First-principles data

1T-PtSe2 in P-3m1 / BLYP / reflectance at 589 nm: 58.23 % / refractive index at 589 nm: 3.851 / extinction coefficient at 589 nm: 3.654 / refractive index at 193 nm: 1.627 / extinction coefficient at 193 nm: 1.748
La5Cd2Sn in I4/mcm, ε_biax = -2.4% in the (001) plane / HSE12s / volume: 32.7 Å³ per atom
MgZr2Pt4Zn in R-3m / HSE06 (remark: doubtful: it includes the strain energy of another functional's geometry) / formation energy: -1.03 eV per atom
YGe2 in I4/mmm / r2SCAN / volume: 21.0 Å³ per atom
Cr3Mn in Cmcm / PET-OMat-S (machine-learned potential) / lowest optical phonon at the zone centre (negative if imaginary): 129.2 cm⁻¹
Sr3In2O4Te2 in R-3m / HSE12 / density of states within about 0.4 eV of the Fermi level: 0.189 states/eV per atom
VZrPt2S8 in P3m1, under an applied pressure of 1.5 GPa / rev-vdW-DF2 / volume: 18.4 Å³ per atom
stannite-type Cu2ZnGeS4, +2% [001] uniaxial strain / PET-OMat-S (machine-learned potential) / energy relative to the unstrained cell: 1.445 meV/atom / uniaxial stress, positive in tension: 1.240 GPa
Li3NbO4 in I4/mmm / r2SCAN / formation energy: -2.63 eV per atom
Ag8In3Bi in R3m / PET-MAD-S 1.6 (machine-learned potential) / volume: 20.5 Å³ per atom
CuSbS in Pmn21 / r2SCAN-L / density of states within about 0.2 eV of the Fermi level: 0.360 states/eV per atom
Ta2Al3 in Cmcm, under an applied pressure of 5 GPa / PET-OMat-S (machine-learned potential) / volume: 16.0 Å³ per atom
Ba5In in P4/mmm / v2-sregTM / density of states within about 0.2 eV of the Fermi level: 1.558 states/eV per atom
Rb2PbHfSe4 in P2/m / PBEsol / density: 6.139 g/cm³ / mean distance to the nearest neighbour: 2.900 Å / lattice constant a: 7.438 Å / lattice constant b: 4.086 Å / lattice constant c: 8.081 Å / β of the conventional cell: 106.1 °
InRuGa in Cmcm / PET-OMat-S (machine-learned potential) / lowest optical phonon at the zone centre (negative if imaginary): 74.50 cm⁻¹
Mn3Pt5 in P2/m / PBEsol / volume: 14.2 Å³ per atom